Q: What does MACE-MPA-0 (machine-learned potential) give for YPt3P (yttrium platinum phosphide) [I4mm]?
A: The bulk modulus B0 is 170 GPa.

Task: estimate the PBEsol result for NiAs-type IrSn [P6_3/mmc].
Answer: bulk modulus B0 175 GPa

Q: What does PET-OMAD-S (machine-learned potential) give for ordered Cd0.75Hg0.25Pt [I4/mmm]?
A: The bulk modulus B0 is 161 GPa.

Task: estimate the PBEsol result for intermetallic SrZn2Pd3 [P6/mmm].
Answer: bulk modulus B0 108 GPa